DFT results

(0001) face of ruthenium with 25% of its hcp hollows filled by oxygen in a 2×2 superstructure, surface Ru atom (bonded to O and 9 Ru, and to Ga of the adsorbate; 1.1 Å below the adsorbate-free surface's top heavy atom; one of 2 alike) beside reacted GaCl3 (split into ClGa (on Ru) and 2 × Cl (on Ru)), surface concentration Γ = 0.99 nm⁻²
functional: r²SCAN ΔSCF on r²SCAN+rVV10 geometries
remark: its lab check passed, but had no case like this; other products may be lower
core-level Ru 3d5/2 binding energy (from the Fermi level, calibrated to one measured line): 280.04 eV
core-level Ru 3d5/2 binding-energy shift (relative to the substrate's own line): 0.04 eV
initial-state part of the Ru 3d5/2 shift (relative to the substrate's own line): 0.09 eV
final-state (screening) part of the Ru 3d5/2 shift (relative to the substrate's own line): -0.05 eV

bare RuAl(110), surface Ru atom (bonded to H, 6 Al and 4 Ru, and to 2 B of the adsorbate; 0.2 Å above the adsorbate-free surface's top heavy atom) beside reacted B2H6 (split into B2H4 (on Ru) and 2 × H (on Ru)), coverage 1.00 per nm²
functional: r²SCAN ΔSCF on r²SCAN+rVV10 geometries
remark: its lab check passed, but had no case like this; its calibration, in a metal, may not carry over; other products may be lower
core-level Ru 3d5/2 binding energy (from the Fermi level, calibrated to one measured line): 279.30 eV